DFT results

PBEsol ΔSCF on r2SCAN+rVV10 geometries gives a surface Ir atom (bonded to 9 Ir, and to Al of the adsorbate; level with the adsorbate-free surface's top heavy atom) beside intact adsorbed AlMe2(OiPr) on adsorbate-free Ir (111) facet (coverage 0.98 per nm²) (remark: its lab check passed, but had no case like this; partly dissociated, with a bond stretched by over 18%) a core-level Ir 4f7/2 binding energy (from the Fermi level, calibrated to one measured line) of 60.29 eV and a core-level Ir 4f7/2 binding-energy shift (relative to the substrate's own line) of -0.51 eV.